Simulation summary

An O atom (neighbours Zn at 2.08 Å (which has 5 O), In at 2.15 Å (6 O), In at 2.20 Å (5 O), In at 2.40 Å (5 O), In at 2.42 Å (6 O)) in amorphous InZnO_x (In/Zn = 2/1) (undefected host, quenched structure no. 5, broadening width 1 eV, energies corrected to reproduce the experimental peak in ZnO) was studied in r2SCAN with a full core hole (remark: not checked against measurements; a learned potential made the glass), where its oxygen K-edge photoabsorption cross section at peak 1 of 3 equals 0.86 Mb, its maximum cross-section σ_max of O K-edge absorption peak 2 of 3 equals 0.90 Mb and its photoabsorption cross-section σ at the 3rd of 3 O K-edge peaks equals 0.81 Mb. Within ωB97X-D3(BJ), gaseous NbF4(OtBu) (name: (tert-butoxo)tetrafluoroniobium) is found to have a Nb Hirshfeld charge of 1.07 e, a lowest Hirshfeld partial charge on any F atom of -0.28 e, a Hirshfeld charge of the most positive fluorine atom of -0.26 e and a net Hirshfeld charge on the OtBu ligand of 0.00 e. gaseous SbOBr3 (name: tribromooxoantimony) was studied in G0W0@ωB97X-D3(BJ)//ωB97X-D3(BJ) (remark: not checked against measurements), where its ionisation energy of occupied level 2, counted from the highest, degenerate levels grouped equals 11.6 eV, its ionisation energy of occupied level 3, counted from the highest, degenerate levels grouped equals 11.8 eV, its ionisation energy of occupied level 4, counted from the highest, degenerate levels grouped equals 12.2 eV, its ionisation energy of occupied level 5, counted from the highest, degenerate levels grouped equals 13.4 eV, its ionisation energy of occupied level 6, counted from the highest, degenerate levels grouped equals 14.3 eV and its ionisation energy of occupied level 7, counted from the highest, degenerate levels grouped equals 18.4 eV. F overlayer of adatoms on Al-terminated Ni2Al3(10-11) (periodic surface cell of 1.21 square nanometres) was studied in r2SCAN+rVV10//rev-vdW-DF2 (remark: not checked against measurements; the surface itself rearranges; may be far too high, as forms that rebuild the surface were set aside), where its mean formation energy per adsorbate at 19.0 per nm², against F2(g) equals -4.66 eV and its mean formation energy per adsorbate at 19.9 per nm², against F2(g) equals -4.61 eV. Within LAK on r2SCAN geometries, an O atom (bonded to 1 In and 3 Zn; 3.62 Å from the defect) at an O vacancy holding one H (charge -1; as H on metal; the missing O was bonded to 4 Zn; nearest metals Zn at 1.6 Å, Zn at 1.6 Å, Zn at 1.8 Å, Zn at 2.1 Å and Zn at 3.3 Å) in amorphous InZnO_x (In/Zn = 1/2) (remark: such values missed their lab check; a learned potential made the glass; it may ionize in a larger cell; metals trap two of the electrons, and in HSE06 such forms are almost never as stable as charge +1) is found to have a ¹⁷O quadrupole coupling C_Q (eQV_zz/h) of 2.74 MHz. Within PBEsol on r2SCAN geometries, an extra Ti atom in fluorosilicate glass (SiOF) with 7% F (charge 0, mean over cells) (remark: not checked against measurements; the glass is a bond-switching model; charge or spin leaves the guest in some cells; a lower path may be missing) is found to have a migration energy barrier to a distance of 10 Å, referenced to the lowest site of 2.18 eV. Within r2SCAN, the N interstitial at the coincidence-lattice interface between Si-terminated CoSi2(111) and Ti(0001) (one solute atom per 0.86 nm², with Ti strained -2.2% and -2.2% to fit a 7:12 surface-cell match at 10.9° rotation) (remark: not checked against measurements; an idealized interface, with no sites tried inside the Ti; the partner has distorted; the fracture surfaces are metastable; the host has moments that may be an artifact; the interface was relaxed in a higher electronic state; the conductor would break within itself first) is found to have a free-surface segregation energy from its most stable form, which pushes one Co off its site into an interstice, in bulk CoSi2 (negative if bound) (solute on the CoSi2 fracture surface) of -1.35 eV. Within r2SCAN, an O atom (bonded to 2 Ga and 1 Zn at 1.84 to 1.96 Å) in amorphous GaZnO_x (Ga/Zn = 5/1) (defect-free, melt-quenched sample 7) (remark: such values missed their lab check; a learned potential made the glass) is found to have a ¹⁷O quadrupole coupling C_Q (eQV_zz/h) of 4.74 MHz and a quadrupole asymmetry parameter η of 0.75. Within DD-r2SCAN, Nb on Hf's site next to Si on Hf's site in monoclinic HfO2 (space group P21/c) (in its lowest form at each charge) (remark: the supercell may bias an open shell's anisotropy; not checked against measurements) is found to have an algebraically smallest eigenvalue of P_ij, the elastic dipole tensor, in the 0 charge state (positive if the crystal expands) of -19.7 eV, an intermediate eigenvalue of the elastic dipole tensor in charge state 0 (positive for lattice expansion) of 2.1 eV and a maximum eigenvalue of the elastic dipole tensor P_ij for q = 0 (positive = expansive) of 4.5 eV. A C atom (bonded to 3 H and O; one of 4 alike) of intact adsorbed Ti(OMe)4 on (111) surface of iridium with 25% of its fcc hollows occupied by oxygen in a 2×2 superstructure (adsorbed at a surface density of 0.98 × 10¹⁴ per cm²) was studied in RPBE ΔSCF on r2SCAN+rVV10 geometries (remark: its lab check passed, but had no case like this; a bond of the surface opens), where its binding energy of the C 1s photoemission line (zero at the Fermi level, calibrated using one measured line) equals 285.30 eV. Within r2SCAN+rVV10, the reaction Si-N + H2 → Si-H + H-N of one molecule with one Si-N bond in hydrogenated amorphous SiCN with 21 atomic percent hydrogen (simulated as Si46N32C26H28) (for a single 1.94 Å bond selected for its low transition-state energy, attacked Si coordinated by 2 N and 2 C, leaving N by 3 Si at 103° and 144° to that bond) (remark: not checked against measurements; the glass is a bond-switching model; this glass's gap and easiest reactions may be those of defects) is found to have an insertion energy of the intact molecule from the gas phase to a site beside the bond in the empty glass of 0.40 eV. Within optB86b-vdW, a bilayer of GaSe-type In2SeTe (Se-In-In-Te from the bottom) in AbbA AbbA stacking (sites lettered from the bottom, anions in capitals) (remark: not checked against measurements) is found to have an electrostatic potential of the top vacuum region relative to the bottom one of 592.5 mV. MgZnO2 (Pmc21) with 3.12% of the O sites occupied by H (1.3×10²¹ cm⁻³) (ordered alloy, periodic array of neutral dopants, site beside 2 Mg and 2 Zn, at the undoped r2SCAN lattice, site symmetry m, no spin-orbit coupling) was studied in HSE06 on r2SCAN geometries (remark: this method missed its lab check; another form is close in energy, and other methods may prefer it), where its calculated doped-minus-undoped band gap difference using the host-like band edges equals 0.103 eV. the aqueous cleavage of the Si-Br bond of SiH3-Br by HF2⁻ (3 further explicit waters, etchant at 1 mol/L, associative path) was studied in PBE0-D3(BJ)/SMD//B3LYP-D4 (remark: this method missed its lab check; rough, as its top isn't a saddle), where its log10 of the Eyring rate constant per bond (s⁻¹) at 25 °C and 1 M etchant equals 8.0. Within PBE0-D3(BJ) on r2SCAN+rVV10 geometries, the reaction P=O + H2 → P(H)-OH of one molecule with one P=O bond in borophosphosilicate glass (Si28B6P4O75, B:P:Si = 3:2:14) (at one 1.46 Å bond picked for a low transition state, with the attacked P bonded to O at 1.46, O at 1.56, O at 1.57 and O at 1.58 Å, and the double bond's O to 1 P) (remark: the glass is a bond-switching model; the highest of 2 saddles) is found to have a calculated supercell bandgap at the Γ point in the transition state of 7.11 eV. Within HSE06, C on N's site next to Ge on Al's site in wurtzite AlN (space group P63mc) (charge +1, spin 1/2, about Cs symmetry, nucleus: Al with 3 N at 1.86 to 1.88 Å and 1 C at 2.10 Å, 2.1 Å from the atom with the most spin) (remark: the isotropic part lacks core polarization) is found to have an aluminum-27 A-tensor principal value closest to zero of -1.92 MHz, an aluminum-27 A-tensor principal value ranked second by magnitude of -2.38 MHz and a largest-magnitude principal value of the ²⁷Al hyperfine tensor of 45.3 MHz. Within PBEsol on r2SCAN+rVV10 geometries, a shorted capacitor of polar (Pca21) Hf0.5Zr0.5O2 (111) between Ru(0001) electrodes (6 cation planes thick, ordered alloy, hcp Ru strained to fit the film, abrupt single-domain model, polarization counted from cubic fluorite, with In in place of all the outermost cations and 1/2 O removed for each outermost cation at its top interface, polarized away from the top interface) (remark: the same calculation in HSE06 missed its lab check) is found to have an electron Schottky barrier height with polarization pointing away from the interface of 2.38 eV, an n-type Schottky barrier with polarisation pointing towards the interface of 1.73 eV, a p-type Schottky barrier with polarisation pointing away from the interface of 1.59 eV and a hole injection barrier at the electrode to which the polarization points of 2.24 eV. Within r2SCAN+rVV10, HNMe2 adsorbed on fluorinated anatase TiO2(001), with 4.7 terminal F per nm² (coverage 0.78 per nm², intact) (remark: the real surface's reconstruction is left out) is found to have a shortest N-Ti bond length between adsorbate and surface of 2.18 Å, a largest change in carbon-nitrogen bond length on adsorption of 0.028 Å and a largest change in carbon-hydrogen bond length on adsorption of -0.010 Å. An O atom (bonded to 1 Ga and 3 Zn at 1.84 to 2.09 Å) (the higher in coupling of 2 such) in amorphous GaZnO_x (Ga/Zn = 1/2) (defect-free, melt-quenched sample 3) was studied in r2SCAN (remark: such values missed their lab check; a learned potential made the glass), where its ¹⁷O quadrupole coupling C_Q (eQV_zz/h) equals 3.08 MHz and its quadrupole asymmetry parameter η equals 0.62. Within r2SCAN+rVV10, the reaction O-SiH2(NHtBu)* + iPrOH → O-SiH2(OiPr)* + tBuNH2 (co-reactant's ligand exchange; following O-H* + SiH2(NHtBu)2 → O-SiH2(NHtBu)* + tBuNH2; the grafted Si is bonded to one O of the surface) on α-cristobalite SiO2(101) with a single-silanol surface concentration of 4.9 × 10¹⁴ cm⁻² (computational cell spanning 1.63 nm^2) (remark: not checked against measurements; the by-product is still bonded) is found to have an energy of the adsorbed products relative to the separated reactants, prior to desorption of -0.36 eV and a desorption energy of the gas-phase product of 0.18 eV. W_C in diamond (C) (q = +2, W displaced from the lattice site after relaxation) was studied in HSE06 (partly with r2SCAN force constants) + T-matrix (remark: not checked against measurements; from a small supercell, whose images affect the defect strongly), where its lowest-lying phonon scattering resonance frequency, phase-shift derived, sharp or broad equals 5.6 THz. Ru_i in α-Al2O3 (charge -1, spin 1/2, about C1 symmetry, nucleus: Al with 6 O at 1.86 to 2.05 Å, 2.88 Å from the atom with the most spin) was studied in r2SCAN on HSE06 geometries (remark: this charge is never the stable one), where its quadrupole coupling constant C_Q(²⁷Al) equals -6.73 MHz and its integrated spin magnetization in the atom's Voronoi volume equals 0.014 electrons. Within LDA, HfO2:(Sc,Mo) in the polar Pca2₁ phase, on 6.25% and 3.12% of cation sites respectively (unstressed, one Hf29Sc2MoO64 SQS, uniform polarization inversion, polar → tetragonal → reversed polar) (remark: the same calculation in r2SCAN+rVV10 missed its lab check; real films switch at far lower fields) is found to have an E_c (intrinsic, max. path slope, forward) of 16.3 MV/cm and an E_c,int from the path's maximum slope, backward direction of 16.6 MV/cm. the gas-phase dissociative electron attachment e⁻ + Zr(vinyl)(NMe2)3 → Zr(NMe2)3 + C2H3⁻ was studied in r2SCAN-D4//ωB97X-D3(BJ) (remark: not checked against measurements), where its thermodynamic threshold (T = 0 K) equals 2.84 eV. cubic BN (F-43m) with O on 3.12% of the N sites (2.7×10²¹ cm⁻³) (periodic array of neutral dopants, at the undoped r2SCAN lattice, no spin-orbit coupling) was studied in r2SCAN (remark: the same calculation in HSE06 missed its lab check; the mass is rough, as the band is strongly mixed), where its electron Drude effective mass equals 0.463 m_e and its unscreened Drude plasma energy equals 2.81 eV. CoSi (space group P213) (B20 structure, in tension along [111], other stresses relaxed) was studied in RPBE, where its true stress at 15% tensile strain equals 25.3 GPa, its true stress at 17.5% tensile strain equals 26.6 GPa, its true stress at 20% tensile strain equals 27.5 GPa, its true stress at 22.5% tensile strain equals 27.9 GPa, its true stress at 25% tensile strain equals 28.0 GPa and its true stress at 27.5% tensile strain equals 27.8 GPa. Within r2SCAN+rVV10, a 5-atom Cu cluster on bare IrO2(110) (lowest form found, unreacted with the surface) (remark: this method missed its lab check; may include a change of the surface itself; the thin slab distorts) is found to have an energy released per atom when isolated adatoms aggregate into the cluster (positive if exothermic) of 0.50 eV, a single-atom removal energy, referenced to an isolated adatom on the surface of 0.36 eV, an energy per atom relative to the bulk metal of 0.29 eV, a per-atom atomization energy of the supported cluster, to free atoms and the bare surface of 3.85 eV and a ΔE of fission into supported clusters of size 3 and 2 of 0.47 eV. Within PBEsol, the band of the symmetric Si-C stretch of CH3 bonded to Si (one mode per cell) at the reacting site after the step SiMe3(NMe2) → SiMe3* + NMe2* on bare InP(110) (slab model with a cell area of 1.5 nm²) (remark: not checked against measurements; the product may have lower forms) is found to have a per-cell infrared absorption intensity for light polarized normal to the surface of 3.1 km/mol. Within HSE06 on r2SCAN geometries, an O atom (bonded to 3 In; 3.44 Å from the defect) at an O vacancy (charge 0; the missing O was bonded to 4 In; nearest metals In at 1.8 Å, In at 2.0 Å, In at 2.4 Å, In at 2.7 Å and In at 3.9 Å) in amorphous phase of In-Ga-Zn-O with 10:1:1 cation stoichiometry (remark: such values missed their lab check; a learned potential made the glass) is found to have a ¹⁷O quadrupole coupling C_Q (eQV_zz/h) of 4.12 MHz. Within r2SCAN, an O atom (bonded to 3 In and 1 Ga; 3.53 Å from the defect) at interstitial H (charge +1; as a hydroxyl; nearest metals Ga at 2.4 Å, In at 2.6 Å, Ga at 2.7 Å, Ga at 3.1 Å and Ga at 3.2 Å) in amorphous In-Ga-Zn oxide (In:Ga:Zn = 3:2:1) (remark: such values missed their lab check; a learned potential made the glass; includes a lasting rearrangement of the glass) is found to have a ¹⁷O quadrupole coupling C_Q (eQV_zz/h) of 1.91 MHz and a quadrupole asymmetry parameter η of 0.29. Within r2SCAN+rVV10//rev-vdW-DF2, HI adsorbed on (110)-oriented, Al/Ni-terminated NiAl after prior adsorption of 7.5 I atoms per nm² (periodic surface cell of 0.94 square nanometres) (remark: the same calculation in rev-vdW-DF2 missed its lab check on clean surfaces) is found to have an E_ads (negative if bound) of -0.34 eV. Within harmonic transition-state theory on r2SCAN+rVV10//rev-vdW-DF2, the reaction Rh(acac)(cod)* + O* → Rh(cyclo[CCH2CH2CHCHCH2CH2CH])(acac)* + OH* on Rh(211) (acac: acetylacetonate, cod: 1,5-cyclooctadiene) (remark: the same calculation in rev-vdW-DF2 missed its lab check on barriers; the slab's lower magnetic state isn't used) is found to have a log10 of the forward reaction rate per site in s⁻¹ at unit coverages and 200 °C of 0.3, a log10 of the forward reaction rate per site in s⁻¹ at unit coverages and 300 °C of 2.7 and a log10 of the forward reaction rate per site in s⁻¹ at unit coverages and 400 °C of 4.4.